Computed values

With HSE06, we obtain for V5MnB8 in C2, #5 a calculated band gap of 0.00 eV.

With HSE06, we obtain for AuAgCs2S2 in P-6m2, #187 (ordered, space group P-6m2, 0% unlike pairs) a calculated band gap of 0.42 eV.

Calculations on C4H9NO3 in P2_12_12_1, #19 with HSE06+D3 yield a calculated band gap of 7.01 eV.

When InPO4 (Cmcm) is measured, the band gap is 3.8 eV. With evGW@r2SCAN, we obtain for InPO4 in P6222 a calculated band gap of 7.24 eV.

Calculations on palmierite-type Ba3Nb2O8 in R-3m (at 3 GPa) with HSE06 yield a calculated band gap of 6.27 eV.

Calculations on Heusler Co2FeIn in Fm-3m with r2SCAN yield a calculated band gap of 0.00 eV.

With HSE06, we obtain for SrAg2SnS4 in I222 (-0.8% uniaxial strain along [010]) a calculated band gap of 1.18 eV.

Calculations on AlHf2N in R3m, #160 with vdW-DF2 yield a calculated band gap of 0.00 eV.

In experiments on I (phase not stated) at ambient pressure, the band gap is 1.3 eV (approximate). With GW (G0W0@PBEsol), we obtain for iodine in I4/mmm, #139 (pressure: 6 GPa) a calculated band gap of 0.00 eV.

Calculations on Al9Y3N2 in P-3m1 (on the lattice of Al9In3N2) with HSE06 yield a calculated band gap of 0.00 eV.

Calculations on Rb2SCl4 in I4/mmm with HSE06 yield a calculated band gap of 3.70 eV.

With HSE06, we obtain for InAu6Sb in Pmm2, #25 a calculated band gap of 0.00 eV.